Computed values

At the PET-OMat-S (machine-learned potential) level, AlRu$_2$Mo$_3$ (space group P4/mmm, tetragonal) shows an elastic constant C$_{44}$ of 144.7 GPa, a VRH Poisson's ratio of 0.324, a polycrystalline longitudinal elastic wave velocity v$_l$ of 6.024 km/s, a shear sound speed (polycrystalline) of 3.072 km/s and a Θ$_D$ (elastic) of 416.2 K.
At the EAM (force field) level, TiCuAg$_2$ (space group P3m1, trigonal) shows an elastic constant C$_{44}$ of 29.50 GPa, a VRH Poisson's ratio of 0.359, a polycrystalline longitudinal elastic wave velocity v$_l$ of 4.281 km/s, a shear sound speed (polycrystalline) of 2.005 km/s and a Θ$_D$ (elastic) of 264.8 K.
At the PBEsol level, rock-salt tantalum(IV) carbide (at 2.5 GPa) shows an elastic constant C$_{44}$ of 184.9 GPa, a VRH Poisson's ratio of 0.230, a polycrystalline longitudinal elastic wave velocity v$_l$ of 6.744 km/s, a shear sound speed (polycrystalline) of 3.993 km/s and a Θ$_D$ (elastic) of 594.7 K. When TaC (B1, Fm-3m) at ambient pressure is measured, the C44 is 153 GPa (single crystal, ultrasonics). When TaC (NaCl type, Fm-3m) at ambient pressure is measured, the Debye temperature is 459 K (298 K, diffraction, X-ray Debye-Waller factors). When TaC (face centered cubic, Fm-3m) at ambient pressure is measured, the Poisson's ratio is 0.24.
According to PET-OMat-S (machine-learned potential), NbHfCSi (space group P4/mmm, tetragonal) has an elastic constant C$_{44}$ of 48.14 GPa, a VRH Poisson's ratio of 0.289, a polycrystalline longitudinal elastic wave velocity v$_l$ of 5.548 km/s, a shear sound speed (polycrystalline) of 3.020 km/s and a Θ$_D$ (elastic) of 405.7 K.